Ni4 cluster on Cu(111), energetically preferred 3D or upright adsorption geometry / r2SCAN+rVV10 / minimum Ni–Ni distance within the cluster 2.27 Å / shortest distance to a surface Cu atom 2.40 Å / total Bader charge of the cluster 0.18 e / Σm_Hirshfeld over the cluster atoms (spin only) 3.7 μ_B / cluster adhesion energy referenced to the unrelaxed gas-phase cluster in its supported shape (positive means bound) 7.01 eV